r2SCAN predicts that the (110) surface of RuRh4Al5 (space group P4/mmm) (4.2 Å film) has a workfunction of 4.80 eV. PBEsol predicts that CsYbS2 (space group P63/mmc) has a mean density of states in a window of roughly ±0.4 eV centred on E$_F$ of 3.128 states/eV per atom. PBEsol+DMFT gives the (100) surface of Ba2SrFeO6 (space group I4/m) (5.9 Å film) a largest persistent d-electron local moment in the paramagnet of 2.065 μ_B and a largest instantaneous d-electron local moment of 2.544 μ_B. r2SCAN predicts that intermetallic Rh$_3$Pb (space group Fmmm, No. 69) has a mean density of states in a window of roughly ±0.4 eV centred on E$_F$ of 1.096 states/eV per atom, an arithmetic mean of the Voigt and Reuss shear moduli of 68.45 GPa, an E$_{Hill}$ of 184.6 GPa, a polycrystalline Poisson's ratio ν (Hill average) of 0.349, a polycrystalline P-wave velocity of 4.660 km s⁻¹ and a v$_t$ (polycrystal) of 2.246 km s⁻¹. PBEsol predicts that a substitutional As impurity at the Te site in MgCd$_2$HgTe$_4$ (magnesium cadmium mercury telluride) (space group I$\bar{4}$, No. 82) (1/16 substitution) (remark: doubtful) has a M$_{tot}$ per cell of 0.228 μ_B and a largest atomic spin magnetic moment of 0.043 μ_B. r2SCAN gives a neutral Al antisite on the Cu site (next to 2 Al and 10 Cu) in intermetallic Cu$_7$Al (space group Fm$\bar{3}$m, No. 225) (32 atoms per supercell) a mean density of states in a window of roughly ±0.4 eV centred on E$_F$ of 0.284 states/eV per atom. PBEsol predicts that a (11$\bar{2}$0)-oriented surface of SrNi$_2$F$_6$ (strontium nickel fluoride) (space group P$\bar{3}$1m, No. 162) (thickness t = 7.8 Å) has an electron affinity χ of 4.99 eV. HSE06+D3 gives Hf$_5$SSe$_8$Te (space group Cm, No. 8) a computed E$_{gap}$ of 1.02 eV.